- Mo1 Ni1 Pt1 (Imm2, orthorhombic): PBE average DOS within approximately ±0.2 eV of the Fermi level 0.673 states/eV per atom, mean magnitude of the group velocity on the Fermi surface 4.225 10⁵ m/s
- S2 Si1, nanosheet: PBE+D4 calculated largest eigenvalue gap in the neighborhood of the Fermi level 1.708 eV, calculated gap between the highest occupied and lowest unoccupied levels 1.708 eV
- Al2 Ga1 In1 Sb4 (Amm2, orthorhombic), Ga-site Sn, 1 of 4 replaced: r²SCAN unit cell dimension a 4.462 Å, cell length b 8.912 Å, length of lattice vector c 12.60 Å, ⟨d⟩ from the doped site to its 4 NNs 2.900 Å, volume change per atom 1.918 %
- HfTiCSi (Pm), In substituting for Si (6-fold site), 1 in 8: PBEsol average DOS within approximately ±0.4 eV of the Fermi level 0.436 states/eV per atom